First-principles data

Within HSE06-D3(BJ)//r2SCAN+rVV10, the reaction O-H* + Si2Cl6 → O-Si(SiCl3)Cl2* + HCl (first ligand exchange; SiCl3 = trichlorosilyl) on dried amorphous SiO2, with strained, exposed Si and 1.4 free OH per nm² (1.45 nm² surface cell) (remark: not checked against measurements; may bind too strongly, as part of the slab is held; one patch of a glass that a learned potential made) is found to have an initial-state adsorption energy ΔE_ads (negative if energetically favourable) of -0.96 eV.
Within HSE06-D3(BJ)//r2SCAN+rVV10, the reaction Si-N-H* + WF6 → Si-N-WF5* + HF (next cycle's ligand exchange; following N-H* + SiCl4 → N-SiCl3* + HCl and then N-SiCl3* + NH3 → N-SiCl2(NH2)* + HCl and then N-SiCl2(NH2)* + NH3 → N-SiCl(NH2)2* + HCl and then N-SiCl(NH2)2* + NH3 → N-Si(NH2)3* + HCl; the grafted Si is bonded to one NH of the surface) on β-Si3N4(0001) with 6.0 NH2 and 6.0 NH per nm² (1.50 nm² cell) (remark: not checked against measurements) is found to have an initial-state adsorption energy ΔE_ads (negative if energetically favourable) of -1.04 eV, an E_rxn (non-interacting reactants to non-interacting products) of -0.10 eV, an E(adsorbed products before desorption) − E(separated reactants) of -0.53 eV and a desorption energy of the gas-phase product of 0.44 eV.